Simulation summary

## indium phosphide, point defect Be_In, charge -1, atom: P with 1 Be at 2.24 Å and 3 In at 2.56 Å, 2.2 Å from the defect
HSE06 ΔSCF on r²SCAN geometries results
remark: such values missed their lab check, which had only other elements; one k-point can split like atoms by about 0.3 eV
P 2p core-level binding energy shift from the defect-free crystal: -0.37 eV

## gallium phosphide, (Si_Ga–Hᵢ) defect complex, charge 0, atom: P with 1 Si at 2.28 Å and 3 Ga at 2.37 to 2.38 Å, 2.3 Å from the defect
HSE06 ΔSCF on r²SCAN geometries results
remark: such values missed their lab check, which had only other elements; one k-point can split like atoms by about 0.3 eV
P 2p core-level binding energy shift from the defect-free crystal: 0.15 eV